DFT results

Q: What does r2SCAN meta-GGA give for Ca4NF5 [Immm] (at 300 kelvin)?
A: The lattice thermal conductivity κL in the a direction is 6.9 W m⁻¹ K⁻¹, the lattice contribution to the b-axis thermal conductivity is 3.8 W m⁻¹ K⁻¹ and the κ_lat (c axis) is 3.1 W m⁻¹ K⁻¹.

Task: estimate the r²SCAN+U and HSE06 result for CeB4O8H2Cl [Cc].
Answer: total (electronic + ionic) dielectric constant 7.2

Task: estimate the r2SCAN meta-GGA result for MnP-type molybdenum monoarsenide [Pnma].
Answer: V/N 16.3 Å³ per atom

Task: estimate the r²SCAN+U result for Ta2CoMg2O8 [C2/c] (at 600 kelvin).
Answer: lattice thermal conductivity 2.8 W m⁻¹ K⁻¹, isotope-pure lattice thermal conductivity (LTC) 2.8 W m⁻¹ K⁻¹, phonon thermal conductivity for a grain size of 100 nm 2.4 W m⁻¹ K⁻¹, phonon thermal diffusivity 0.82 mm²/s, CV per unit volume 3.43 MJ/(m³ K) and heat-capacity-weighted anharmonic phonon linewidth as a percentage of frequency 3.9

Task: estimate the HSE06 with spin–orbit coupling result for CB electrons in SrBa2B2S6 [C2/m].
Answer: maximum power factor per unit relaxation time (PF/τ) for Seebeck magnitudes ≥ 100 μV/K at room temperature 4.8 ×10¹⁰ W/(m K² s)

Task: estimate the r²SCAN with spin–orbit coupling result for holes in beta-magnesium silver antimonide (remark: The undoped crystal's own electrons and holes change the coefficient by 10 μV/K or more up to 10²¹ per cm³ at 300 K, up to 10²¹ at 600 K and up to 10²¹ at 900 K, and the second set's often at heavier doping and lower temperature too. Those values hang on the overlap, and on giving electrons and holes the same relaxation time. r2SCAN can close a real gap. HSE06 gives these bands no gap).
Answer: S at carrier concentration 1e+18 cm⁻³ and T = 600 K 13 uV/K, S at carrier concentration 1e+19 cm⁻³ and T = 600 K 13 uV/K, S at carrier concentration 1e+20 cm⁻³ and T = 600 K 14 uV/K and S at carrier concentration 1e+21 cm⁻³ and T = 600 K 21 uV/K

Task: estimate the r²SCAN+rVV10 result for NdTe [Fm-3m].
Answer: DOS at EF with SOC 0.55 per eV per atom

Q: What does r2SCAN meta-GGA give for TeSO4 [Cc] (remark: signs depend on the cell's orientation)?
A: The piezo coefficient d11 is 19.5 pC/N, the piezo coefficient d12 is -19.7 pC/N, the piezo coefficient d13 is -51.1 pC/N, the piezo coefficient d15 is -126 pC/N, the piezo coefficient d24 is -13.6 pC/N and the piezo coefficient d26 is -16.5 pC/N.